Pt4NiCo4 (Cmcm, #63); r²SCAN; net magnetization: 1.2 μ_B/atom
alpha-ThSi2-type lanthanum disilicide, compare: mixture; LDA; V_LDA: 20.58 Å^3/atom; LDA formation energy: -0.717 eV atom⁻¹; vs experiment: formation enthalpy = -44.4 kcal/mol (298 K)
CuPt4 (I4/m, #87), (121) face; r²SCAN; work function Φ: 5.6 eV
Zn4Ir8NaK3Ge8 (P4mm, #99); r2SCAN+rVV10; rigidity modulus: 30 GPa; Young's modulus E: 75 GPa
CoNi7NSe15 (Cm, #8); r²SCAN; maximum local moment m_max: 1.28 μB; magnetisation μ_0M: 0.00 T; Fermi-level spin polarization magnitude: 0.00 %
LuY4Co4Al3 (Pmc21); r²SCAN; mean atomic volume: 19 Å^3/atom
Pd4Ni5Zr3 (Amm2, #38); r²SCAN; mass density: 9.59 g/cm³; formation energy with respect to competing phases: 56 meV atom⁻¹; cohesive energy E_c: 5.29 eV atom⁻¹; N(E_F): 0.37 per eV per atom
Mg16O15 (Pmmm, #47); r²SCAN; rigidity modulus: 60 GPa; Young's modulus E: 143 GPa
AgMg4GaS6 (P3); r²SCAN; mass density: 2.89 g/cm³; formation energy with respect to competing phases: 24 meV atom⁻¹; cohesive energy E_c: 3.83 eV atom⁻¹
LiCu7Mo3O20Cl (Pm, #6); HSE06; calculated energy gap: 3.0 eV
Mn4Co3O14 (Cc, #9); r2SCAN+U+rVV10; mass density: 4.61 g/cm³; formation energy with respect to competing phases: 143 meV atom⁻¹
Be3HgTe4 (P6_3mc, #186); r²SCAN; mass density: 6.02 g/cm³; formation energy with respect to competing phases: 44 meV atom⁻¹; cohesive energy E_c: 2.97 eV atom⁻¹
VHgAgO4 (C2/c, #15), (130) face; r²SCAN; surface energy γ: 0.4 J m⁻²
Al4Cd4LiNa3P8 (P1, #1); r²SCAN; mass density: 3.50 g/cm³; formation energy with respect to competing phases: 26 meV atom⁻¹; cohesive energy E_c: 3.09 eV atom⁻¹
Ta2RuO6 (P4_2/mnm, #136), neutral point defect V_O, O-rich; r²SCAN; formation energy E_f: 5.2 eV
Al2YLuO6 (Pmn2_1, #31), point defect Cu_i; the study of a defect (r2SCAN, against HSE06's band edges); E_form (mid-gap Fermi level, growth conditions favoring the defect): 6.34 eV; copper interstitial defect formation energy relative to the pure element, with the Fermi level at midgap: 6.34 eV